First-principles data

| compound | space group | case | method | remark | result |
|---|---|---|---|---|---|
| amorphous In-Zn mixed oxide with a molar In-to-Zn ratio of 1:2 | - | O atom (neighbours Zn at 1.98 Å (which has 4 O), Zn at 2.10 Å (4 O), In at 2.11 Å (5 O), In at 2.15 Å (5 O)), defect-free quenched configuration #6, spectral broadening 1 eV, measured ZnO peak used as the energy calibration standard | LAK with a full core hole on r2SCAN geometries | such values missed their lab check; a learned potential made the glass | E_onset (O K-edge, σ = 0.25 Mb) 531.75 eV; spectral centroid Ec of the oxygen K-edge absorption in the range 528 to 548 eV 538.23 eV; O K-edge XANES peak energy (peak 1 of 2) 534.7 eV; energy of the 2nd of 2 peaks in the O K-edge XANES 537.7 eV |
| the aqueous cleavage of the Si-O bond of Si(OH)2F-OH by OH⁻ | - | 3 further explicit waters, etchant at 1 mol/L, associative path | LC-ωPBE-D3(BJ)/SMD//B3LYP-D4 | this method missed its lab check | Gibbs free energy of the reactant complex relative to the separated reactants at 25 °C -20.1 kJ mol⁻¹; ΔG of TS1 for Si-O bond formation at 25 °C with respect to the separate reactants 31.0 kJ mol⁻¹; G(adduct intermediate) − G(separated reactants) at 25 °C -15.2 kJ mol⁻¹; free energy of the second transition state (Si–O bond breaking and 2 hydrogen transfers) with respect to the isolated reactants at 25 °C 29.3 kJ mol⁻¹; free energy of the product complex with respect to the isolated reactants at 25 °C -20.2 kJ mol⁻¹ |
| Al2Cu | I4/mcm, #140 | Cd on the Al site, element-rich limits at μi = μi(pure element) or where a vacancy formation energy reaches zero, other compounds neglected | optB86b-vdW on r2SCAN geometries | not checked against measurements | dissolution energy of Cd from bulk Cd (Cu-rich) 0.46 eV; dissolution energy of Cd from bulk Cd (Al-rich) 0.70 eV |
| amorphous multicomponent oxide with In, Ga and Zn cations in a mole ratio of 1:4:1 | - | Ga atom (bonded to 4 O; 2.33 Å from the defect) at an O vacancy holding two H (charge +2; as one H on metal and a hydroxyl; the missing O was bonded to 2 Ga and 1 Zn; nearest metals Ga at 1.9 Å, Ga at 2.2 Å, Zn at 2.6 Å, Ga at 3.0 Å and Ga at 3.6 Å) | DFT (r2SCAN) | such values missed their lab check; a learned potential made the glass; the sign means little, as η is near 1 | C_Q (e²qQ/h) of ⁷¹Ga 21.1 MHz; EFG tensor asymmetry 0.97 |
| 4L GaSe (AbbA BccB CbbC AccA stacking) | - | anion positions in capital letters, lowest atomic plane first | rev-vdW-DF2 with spin-orbit coupling | not checked against measurements | E_VBM relative to the top-surface vacuum level, at k = Γ + 0.11(K − Γ) -5.395 eV; layer-projected weight of the valence band maximum (VBM) on layer 1 from the bottom 15 %; layer-projected weight of the valence band maximum (VBM) on layer 2 from the bottom 35 %; layer-projected weight of the valence band maximum (VBM) on layer 3 from the bottom 35 %; layer-projected weight of the valence band maximum (VBM) on layer 4 from the bottom 15 %; conduction band minimum at Γ relative to the top vacuum level -4.387 eV |
| α-cristobalite SiO2(101) surface with 4.9 single silanol groups per nm² | - | band of the O-H stretch of OH bonded to B and Hf (mixed with the O-H stretch of weakly hydrogen-bonded OH bonded to Si; one mode per cell) at the reacting site after the step B-O-H* + HfCl4 → B-O-HfCl3* + HCl (earlier: BCl3 binds at O-H and loses Cl as HCl, then H2O replaces the grafted group's Cl with OH, releasing HCl (twice)), lateral cell size 1.6 nm² | rev-vdW-DF2 | such values missed their lab check in r2SCAN+rVV10; the product may have lower forms | ω_harm 3636 cm⁻¹ |
| reaction SiI* + H* → HI* + Si* on Si-terminated TaSi2(10-12) precovered with 7.9 Si per nm² | - | simulation cell of 1.53 nm² in the surface plane | rev-vdW-DF2 | - | Si–I distance in the transition state, breaking bond 3.74 angstrom; transition-state I–H distance for the bond being formed 2.00 angstrom; transition-state imaginary-mode wavenumber with immobile slab atoms, sign dropped 256 cm⁻¹; Q_ads^TS (Bader, net) -0.12 e; zero-point energy correction to the forward activation energy -0.12 eV |
| the reaction SiH2I2* → SiH2I* + I* on Si-terminated Mo3Si(110) precovered with 3.7 PF3 per nm² | - | 1.35 nm² cell | harmonic transition-state theory on r2SCAN+rVV10//rev-vdW-DF2 | the same calculation in rev-vdW-DF2 missed its lab check on clean surfaces' barriers; the layer rearranges into a higher form than its reference, and a lower one may exist; only an estimate, as no saddle converged | log10 of the forward rate coefficient in s⁻¹ at 200 °C 11.6; log10 of the forward rate coefficient in s⁻¹ at 300 °C 11.7; log10 of the forward rate coefficient in s⁻¹ at 400 °C 11.8; lg(k_rev/s⁻¹) at 300 °C, site-normalised, unit coverages 5.4; log10 of the probability of reaction per impinging gas molecule at 300 °C, provided the layer does not block it 0.0 |
| amorphous Ga-Zn mixed oxide with a molar Ga-to-Zn ratio of 5:1 | - | O atom (bonded to 3 Ga; 2.99 Å from the defect) at an O vacancy holding two H (charge +2; as one H on metal and a hydroxyl; the missing O was bonded to 3 Ga; nearest metals Ga at 1.8 Å, Ga at 1.8 Å, Ga at 2.5 Å, Ga at 3.3 Å and Ga at 3.4 Å) | LAK on r2SCAN geometries | such values missed their lab check; a learned potential made the glass | electric quadrupole coupling constant C_Q of the O-17 nucleus 5.84 MHz |
| ZrN | Fm-3m, #225 | Fe on the N site | RPBE on r2SCAN geometries | not checked against measurements | dissolution energy of Fe with bulk Fe and N2 as reference states 5.38 eV |
| InGaZnO4 quenched into the amorphous state at 3 K ps⁻¹ | - | Zn atom (bonded to 5 O; 3.85 Å from the defect) at an O vacancy (charge +2; the missing O was bonded to 1 Ga and 2 Zn; nearest metals Zn at 2.1 Å, Ga at 2.1 Å, Zn at 2.9 Å, In at 2.9 Å and Ga at 3.1 Å) | DFT (r2SCAN) | not checked against measurements; a learned potential made the glass; includes a lasting rearrangement of the glass; without the cell's charged background, about 0.2 eV higher per unit of positive charge; with the core hole its sign may differ | Zn 1s binding energy shift without final-state effects, relative to the Zn average in the defect-free film 0.14 eV; initial-state Zn 1s core-level binding energy shift relative to the same atom in the defect-free structure -0.04 eV |
| (2×1)-reconstructed Si(100) carrying one Cl on every dimer atom | - | etch step (*Si)2(*SiCl)SiCl + Cl(g) → Si-Cl-Si, with the radical bridging the two atoms whose bond has parted (Cl• breaking the Si-Si dimer bond; doped with P; P in place of a subsurface Si, two bonds from the site), lateral cell area of 1.18 nm² | r2SCAN+rVV10 | a structure isn't fully relaxed; without the halogen atom's spin-orbit coupling | zero-point contribution to the reaction energy, referenced to the separated reactants and taken to the product 0.04 eV |
| Pb adatom on Pd(111) | - | - | r2SCAN+rVV10 | this method missed its lab check on metal adatoms; the slab's magnetism may be an artefact | adsorption energy relative to the free atom (negative = bound) -4.758 eV |
| amorphous Ga-Zn oxide (Ga:Zn = 1:2) | - | O atom (bonded to 1 Ga and 3 Zn; 2.90 Å from the defect) at interstitial H (charge -1; as a hydroxyl; nearest metals Zn at 2.4 Å, Zn at 2.4 Å, Ga at 2.5 Å, Zn at 2.9 Å and Zn at 3.1 Å) | DFT (r2SCAN) | not checked against measurements; a learned potential made the glass; metals trap two of the electrons, and in HSE06 such forms are almost never as stable as charge +1; includes a lasting rearrangement of the glass; without the cell's charged background, about 0.2 eV higher per unit of positive charge; with the core hole its sign may differ | O 1s binding energy shift without final-state effects, relative to the O average in the defect-free film 0.43 eV; initial-state O 1s core-level binding energy shift relative to the same atom in the defect-free structure 0.08 eV |
| bare Cu(111) surface | - | C atom (in C2H5; bonded to 3 H and C; one of 2 alike) of the adsorbed product of the step ZnEt* → Zn* + Et* (earlier: ZnEt2 dissociates at its bond to Et), adsorbate coverage of 1.14 per nm² | r2SCAN ΔSCF on r2SCAN+rVV10 geometries | not checked against measurements; the product may have lower forms | C 1s CLS (reference: C bonded to 3 H and C in gas-phase Et2Zn, work function φ of the adsorbate-free surface added) -1.12 eV; initial-state part of the C 1s shift (relative to C bonded to 3 H and C in gaseous ZnEt2, after adding the adsorbate-free surface's work function) 1.26 eV; final-state (screening) part of the C 1s shift (relative to C bonded to 3 H and C in gaseous ZnEt2, after adding the adsorbate-free surface's work function) -2.38 eV |
| AlIr | Pm-3m, #221 | freestanding 5.08 nm thick membrane with (110) surface orientation, made, 24-monolayer film, J ∥ [001], 300 K | DFT (r2SCAN) | not checked against measurements | ballistic Landauer conductance per unit width at μ − EF = -0.2 eV 23.9 G₀/nm; ballistic Landauer conductance per unit width at μ − EF = -0.1 eV 24.5 G₀/nm; ballistic Landauer conductance per unit width at μ − EF = +0.1 eV 24.9 G₀/nm; ballistic Landauer conductance per unit width at μ − EF = +0.2 eV 28.3 G₀/nm |